With r²SCAN, we obtain for theta-Al$_{2}$O$_{3}$ (C2/m) an ε$_{∞}$ (r2SCAN) of 2.97. As measured, Al2O3 (amorphous) has an electronic permittivity of 3.2.
Calculations on the NiAuIn$_{2}$(01$\bar{1}$1) surface (P$\bar{3}$m1) (NM calculation) with r²SCAN yield a surface energy γ of 1.0 J/m2.
Calculations on BaAu$_{2}$SiSe$_{4}$ (C222$_{1}$) with r2SCAN+rVV10 yield a ΔE$_{f}$ of -0.9 eV per atom.
With r²SCAN, we obtain for Mn$_{2}$CoSn$_{3}$ (Cmmm) an average volume per atom of 19 Å³ per atom.
Calculations on La$_{2}$SnTe (Cmcm) with r²SCAN yield a net spin moment of 0.0 μB per atom.
Calculations on the BaGe$_{5}$(001) surface (Imma) with r²SCAN yield a r2SCAN E$_{ads}$(H$_{2}$, molecular) of -0.05 eV.
Calculations on the Lu$_{2}$O$_{2}$Se(01$\bar{1}$1) surface (P$\bar{3}$m1) with r²SCAN yield a valence band maximum below the vacuum level of 5.0 eV.
With r2SCAN+rVV10, we obtain for CaB$_{4}$ (P4/mbm) a G of 123 GPa and a modulus of elasticity in tension of 290 GPa.
Calculations on Zr$_{4}$Co$_{2}$In$_{5}$ (P2/m) with r²SCAN yield a ΔE$_{f}$ of -0.4 eV per atom.
With r2SCAN+rVV10, we obtain for PdSb7Te16F48 (P1) (remark: the magnetic order is undecided) a net spin moment of 0.0 μB per atom.
With r2SCAN+rVV10, we obtain for Er$_{4}$ZnIn$_{3}$ (P4/mmm) an incompressibility of 70 GPa.
With the study of a defect in HSE06 (with r2SCAN+rVV10's lattice and size correction), we obtain for a vacancy on the S sublattice in PbS (Cmcm) a HSE06 energy separation between the deepest anion vacancy level and the nearer band edge of 0.56 eV and a donor ionisation energy E$_{C}$ − E$_{D}$ calculated with HSE06 of 0.56 eV.
With an optimally tuned hybrid (PBE-based, with a spin-orbit correction), we obtain for Sr$_{2}$YTaO$_{6}$ (I4/m) a computed smallest vertical gap minus fundamental gap at the optimally tuned hybrid level of 0.03 eV.
Calculations on the Cr$_{3}$AlC$_{2}$(10$\bar{1}$2) surface (P6$_{3}$/mmc) with r²SCAN yield a workfunction of 4.3 eV.
With r²SCAN, we obtain for Zn3BeSe4 (P-43m) (remark: no self-trapped carrier was found) a self-trapping energy of the hole polaron of 0.00 eV.
Calculations on antiperovskite Ni$_{3}$CdC (Pm$\bar{3}$m) with r²SCAN yield a net spin moment of 0.0 μB per atom.
Calculations on ScTiB4 (P6/mmm) with r²SCAN yield an incompressibility of 225 GPa.
With r2SCAN+rVV10, we obtain for Mg8Cd16Zn7MnSe32 (I-4) an incompressibility of 56 GPa.
With RPBE, we obtain for the (131) surface of MgPd4Cu (Cmmm) a ΔE_C (RPBE) of 2.62 eV.
Calculations on HfSe$_{3}$ (P2$_{1}$/m) with HSE yield a computed lowest direct bandgap of 1.30 eV.
With the study of a defect (r2SCAN, against HSE06's band edges), we obtain for Zn replacing Ag in Ag$_{2}$HgGeSeS$_{3}$ (Cm) a defect formation energy E$_{f}$ (E$_{F}$ at midgap, most favorable chemical potentials) of 0.18 eV.
Calculations on TaCuAl$_{2}$ (P4/mmm) with r²SCAN yield a net spin moment of 0.0 μB per atom.
Calculations on a Cl interstitial in Ti$_{4}$TaN$_{4}$ (I4/m) with r²SCAN (remark: with one N atom pushed out of its site, with the framework broken) yield a binding energy for single-Cl insertion of -1.84 eV.
Calculations on K$_{2}$P$_{2}$S$_{6}$ (Immm) with r²SCAN yield a volumetric mass density of 2.08 g/cc, an E$_{compound}$ − E$_{competing}$ phases of -41 meV/atom and a cohesive energy (E$_{coh}$) of 3.40 eV per atom.
Calculations on GdFe$_{3}$Al$_{9}$ (C2/m) with r²SCAN yield a G of 85 GPa and a modulus of elasticity in tension of 202 GPa.
Calculations on ordered Ca$_{2}$Ge$_{0.5}$Si$_{0.5}$O$_{4}$ (F$\bar{4}$3m) with HSE yield a net spin moment of 0.0 μB per atom.
Calculations on Fe$_{3}$SnGe$_{2}$ (P6/mmm) with r²SCAN yield an average volume per atom of 16 Å³ per atom.
With r²SCAN, we obtain for CaRh$_{3}$ (C2/m) a volumetric mass density of 8.42 g/cc, an E$_{compound}$ − E$_{competing}$ phases of 51 meV/atom, a cohesive energy (E$_{coh}$) of 4.89 eV per atom and a density of states at the Fermi energy of 1.07 per eV per atom.
Calculations on Cu$_{2}$CdSnTe$_{3}$S (Cm) with HSE06 with spin-orbit coupling where it matters, averaged at 300 K, over all directions yield a direction-averaged hole mass from HSE06 of 0.50 m0.
With r2SCAN+rVV10, we obtain for NiCd$_{2}$In (P6$_{3}$/mmc) an incompressibility of 93 GPa.
With r²SCAN, we obtain for the LiMgAg$_{3}$(100) surface (P2$_{1}$/m) a workfunction of 3.6 eV.
Calculations on BaGeTeO$_{6}$ (P$\bar{6}$c2) with r²SCAN (remark: without LO-TO splitting) yield an ω$_{max}$(Γ) of 734 cm-1.